{"formula": "AlTaO4", "sg": "I41md", "case": "(110) surface, 9.2 Å film", "xc": "PBE", "surface energy per unit area [J/m2]": 1.00}
{"formula": "C54 TiSi2", "case": "(001) facet, 10.6 Å film", "xc": "MS2", "remark": "doubtful: it includes the strain energy of another functional's geometry", "surface energy per unit area [J/m2]": 2.12}
{"formula": "FeCo6", "sg": "R-3m", "case": "(11-20) surface, 4.9 Å film", "xc": "MACE-MPA-0 (machine-learned potential)", "surface energy per unit area [J/m2]": 2.43}
{"formula": "sphalerite-type CdSe", "case": "(110) facet, 12.9 Å film", "xc": "SevenNet-0+D3(BJ) (machine-learned potential)", "surface energy per unit area [J/m2]": 0.45}
{"formula": "ordered Ga0.6Al0.4Sb", "sg": "Imm2", "case": "(100) facet, 4.3 Å film", "xc": "PBEsol", "surface energy per unit area [J/m2]": 0.50}
{"formula": "TiRuO4", "sg": "Cmmm", "case": "(010) facet, 9.9 Å film", "xc": "PBEsol", "surface energy per unit area [J/m2]": 0.75}
{"formula": "ordered Ta0.25Nb0.75", "sg": "Fm-3m", "case": "(110) facet, 7.0 Å film", "xc": "PET-MAD-S 1.6 (machine-learned potential)", "surface energy per unit area [J/m2]": 2.28}
{"formula": "Ga2AsSb", "sg": "Pmc21", "case": "(010) surface, 21.9 Å film", "xc": "PBE", "surface energy per unit area [J/m2]": 0.39}
{"formula": "CoPd2Ni3", "sg": "Amm2", "case": "(010) facet, 7.5 Å film", "xc": "r2SCAN", "remark": "doubtful: it includes the strain energy of another functional's geometry", "surface energy per unit area [J/m2]": 2.02}
{"formula": "PdNiSi", "sg": "P-62m", "case": "(10-10) facet, 10.7 Å film", "xc": "r2SCAN", "remark": "doubtful: it includes the strain energy of another functional's geometry", "surface energy per unit area [J/m2]": 1.88}
{"formula": "ordered Ti0.5Zr0.5O2", "sg": "P-421m", "case": "(100) facet, 4.8 Å film", "xc": "rigid-ion Morse (force field)", "surface energy per unit area [J/m2]": 2.11}
{"formula": "alpha-Zr", "case": "(0001) facet, 12.9 Å film", "xc": "PET-MAD-S 1.6 (machine-learned potential)", "surface energy per unit area [J/m2]": 1.79, "measured": "Zr (α (hcp), P63/mmc): mean surface energy = 1.9 J/m²"}
{"formula": "Ga2S2Se", "sg": "Imm2", "case": "(100) facet, 3.7 Å film", "xc": "PBEsol+D3(BJ)", "remark": "doubtful: it includes the strain energy of another functional's geometry", "surface energy per unit area [J/m2]": 0.52}
{"formula": "B2 MgSc", "case": "(110) facet, 7.6 Å film", "xc": "PBEsol", "surface energy per unit area [J/m2]": 1.18}
{"formula": "hexagonal GeO2", "case": "(0001) facet, 7.7 Å film", "xc": "r2SCAN+rVV10", "remark": "doubtful: it includes the strain energy of another functional's geometry", "surface energy per unit area [J/m2]": 1.00}
{"formula": "NiFe", "sg": "R-3m", "case": "(10-10) facet, 5.7 Å film", "xc": "PET-OMat-S (machine-learned potential)", "surface energy per unit area [J/m2]": 2.33}
{"formula": "KY2AgO4", "sg": "C2/m", "case": "(010) surface, 3.4 Å film", "xc": "PBEsol", "surface energy per unit area [J/m2]": 0.87}
{"formula": "ordered Hf0.5Zr0.5O2", "sg": "P21/m", "case": "(010) facet, 5.4 Å film", "xc": "SevenNet-l3i5+D3(BJ) (machine-learned potential)", "surface energy per unit area [J/m2]": 1.78}
{"formula": "WGeSi", "sg": "I4mm", "case": "(110) surface, 7.0 Å film", "xc": "PBE", "surface energy per unit area [J/m2]": 1.91}
{"formula": "HfTiN2", "sg": "P4/nmm", "case": "(100) surface, 6.3 Å film", "xc": "PBE", "surface energy per unit area [J/m2]": 2.62}
{"formula": "ordered Sc0.5In0.5N", "sg": "R-3m", "case": "(10-10) facet, 3.8 Å film", "xc": "PET-OMat-S (machine-learned potential)", "surface energy per unit area [J/m2]": 1.50}
{"formula": "VGaSb", "sg": "P3112", "case": "(0001) facet, 6.9 Å film", "xc": "PBEsol", "remark": "doubtful", "surface energy per unit area [J/m2]": 1.22}
{"formula": "CdHgZnS3", "sg": "Cm", "case": "(010) facet, 4.1 Å film", "xc": "PET-OMat-S (machine-learned potential)", "surface energy per unit area [J/m2]": 0.22}
{"formula": "PtNi3", "sg": "P4/mmm", "case": "(110) facet, 7.4 Å film", "xc": "PET-OMat-S (machine-learned potential)", "surface energy per unit area [J/m2]": 2.17}